DFT results

ScZrNi4Al2 (#187), Ga substituting for Al, 25% Ga-doped | r²SCAN (remark: doubtful: differences from other cells or methods may come from unequal k-meshes, smearings or other settings) | lattice parameter a 4.057 Å | c-axis length 8.083 Å | mean distance between the dopant and its 6 nearest neighbours 2.436 Å
TaWMo2Se8 (Cm), neutral Se vacancy (site 8 of 8), 24-atom cell | HISS | mean density of states in a window of roughly ±0.4 eV centred on EF 0.097 states/eV per atom
Nb2F5 (#229), neutral vacant F site (site 1 of 2), Nb-rich limit, 42-atom supercell | HSE (remark: doubtful: it includes the strain energy of another functional's geometry) | defect formation enthalpy ΔHf 1.1 eV
Cu2AlTeSe2 (#36), (100)-oriented surface, 17.7 Å slab | GGA-PBEsol | vacuum work function 5.4 eV
In2AlAsSb2 (#119), neutral Al interstitial, 30-atom cell, μi = μi(pure element) | HSE (remark: doubtful: it includes the strain energy of another functional's geometry) | defect formation enthalpy ΔHf 2.5 eV
MgMnTe2 (P-4m2) | GGA-PBEsol (remark: not the ground state) | volume 32 Å³ per atom
La2CuSi (#160), neutral O interstitial, supercell of 32 atoms | r²SCAN | maximum atomic displacement in the host lattice 0.356 Å
Pb2SnSSe2 (#44) | MS-PBEl (remark: doubtful: it includes the strain energy of another functional's geometry) | E_form -0.4 eV per atom
Ta3Al2C (#213), Cd substituting for Al, 1/8 substitution | r²SCAN | ΔE_sub 1.1 eV
2H-silicon carbide (#186) | r²SCAN | bulk modulus B0 228 GPa [experiment: SiC (phase not stated): bulk modulus 220 GPa (approximate)]
WPtCu (P4/nmm), (100) surface, 5.5 Å film | vdW-DF (remark: doubtful: it includes the strain energy of another functional's geometry) | surface energy 2.1 J m⁻²
CaIrGa3 (#107) | PET-MAD-S 1.6 (machine-learned potential) | minimum optical phonon frequency ω_min at the Γ point (imaginary modes negative) 83.66 1/cm
InSeS (#8) | rVV10 | shear modulus (VRH average) 15.25 GPa | VRH Young's modulus 40.05 GPa | mixing energy relative to InSe2 and InS2 in the C2/m structure 14.21 meV atom⁻¹ | ν (Hill average) 0.313
Mn2Rh3Sb (#164), Cu substituting for Mn, 1/12 substitution | GGA-PBEsol | lattice parameter a 4.335 Å | c-axis length 5.345 Å | mean distance between the dopant and its 14 nearest neighbours 2.832 Å | change in average atomic volume -0.523 %
BaPtPdIn2 (#129) | GGA-PBEsol | mean density of states in a window of roughly ±0.4 eV centred on EF 0.552 states/eV per atom
Ni8BC3 (#89) | GGA-PBEsol (remark: doubtful: the cell and its end members may not have kept one structure) | mixing energy relative to Ni2B and Ni2C in the I4/mcm structure 2.119 meV atom⁻¹
InAl2As3 (#36) | SCAN+rVV10 | calculated minimum vertical band gap 1.566 eV
Hf4AuGaN2 (P-6m2) | HSE | calculated E_gap 0.0 eV
AuGaS2 (#9) | HSE | lattice parameter a 8.622 Å | b-axis length 8.729 Å | c-axis length 6.361 Å
LaNi2SnP (#129), (100)-oriented surface, 8.5 Å slab | DFT-LDA | vacuum work function 4.2 eV
Sc3Pd2 (#123) | SevenNet-0 (machine-learned potential) | bulk modulus B0 83 GPa
BaSr3SeTe3 (#38) | HSE | hole effective mass (harmonic mean over directions) 0.394 m_0 | mixing energy relative to Ba4SeTe3 and Sr4SeTe3 in the Cmmm structure 5.332 meV atom⁻¹
Ba2Ag5BiS6 (#12) | r²SCAN | lattice parameter a 13.86 Å | b-axis length 4.234 Å | c-axis length 11.36 Å | ∠(a, c) of the conventional cell 95.25 °
B2 MnPd (Pm-3m) | N12 | mean density of states in a window of roughly ±0.4 eV centred on EF 0.770 states/eV per atom | highest spin moment of any atom 3.643 Bohr magnetons [experiment: MnPd (CuAuI type, P4/mmm): ordered moment 4.4 μB (for Mn, 298 K, neutron diffraction)]